perovskite ErVO₃ / r2SCAN+U / average Bader charge of Er 2.19 e / average Bader charge of V 1.93 e / average Bader charge of O -1.37 e
tetragonal YMg₂CBi in P4/mmm / r²SCAN / average Bader charge of Y 1.73 e / average Bader charge of Mg 1.60 e / average Bader charge of C -2.86 e / average Bader charge of Bi -2.07 e